LiCuS (F-43m, No. 216); DFT-PBE; ρ_calc: 3.94 g/cc; E_compound − E_competing phases: 25 meV per atom; cohesion energy: 3.46 eV/atom
Gd2LuGaO6 (Cmc21); DFT-r2SCAN; ρ_calc: 8.12 g/cc; E_compound − E_competing phases: 18 meV per atom; cohesion energy: 6.59 eV/atom
Li2CuMn3N3 (Pmmn, No. 59); DFT-r2SCAN; ρ_calc: 4.78 g/cc; E_compound − E_competing phases: 173 meV per atom; cohesion energy: 3.84 eV/atom; density of states at the Fermi level: 0.21 per eV per atom
potassium iron disulfide (KFeS2) (C2, No. 5); DFT-r2SCAN; ρ_calc: 2.51 g/cc; E_compound − E_competing phases: 125 meV per atom; cohesion energy: 3.77 eV/atom [lab value: KFeS2 (C2/c): density = 2.563 g/cm³]
PH4Br (P4/nmm); r2SCAN+D4; ρ_calc: 2.48 g/cc; E_compound − E_competing phases: -120 meV per atom [lab value: density = 2.38 g/cm³]
ordered Hf0.5Zr0.5N (P63/mmc, No. 194); DFT-r2SCAN; ρ_calc: 10.45 g/cc; cohesion energy: 7.32 eV/atom; density of states at the Fermi level: 0.147 per eV per atom
ordered PbZr0.5Ti0.5O3 (R3, No. 146); r2SCAN+rVV10; ρ_calc: 8.11 g/cc; E_compound − E_competing phases: 24 meV per atom; cohesion energy: 6.09 eV/atom
LiGeBO4 (I-4); DFT-r2SCAN; ρ_calc: 3.66 g/cc; E_compound − E_competing phases: -10 meV per atom; cohesion energy: 5.51 eV/atom
ordered Cs0.5Rb0.5SrF3 (R32, No. 155); DFT-r2SCAN; ρ_calc: 4.04 g/cc; E_compound − E_competing phases: 34 meV per atom; cohesion energy: 4.68 eV/atom
ZrBe2 (P42/mmc, No. 131); DFT-r2SCAN; ρ_calc: 4.41 g/cc; cohesion energy: 4.57 eV/atom; density of states at the Fermi level: 0.83 per eV per atom [lab value: ZrBe2 (P6/mmm): density = 4.429 g/cm³ (X-ray density)]
Ba3Re2O9 (R-3m, No. 166); DFT-PBE; ρ_calc: 7.71 g/cc; E_compound − E_competing phases: -7 meV per atom; cohesion energy: 5.82 eV/atom; density of states at the Fermi level: 0.40 per eV per atom
Cs2LiVCl6 (P-3m1); r2SCAN+U+rVV10; ρ_calc: 3.37 g/cc; E_compound − E_competing phases: -41 meV per atom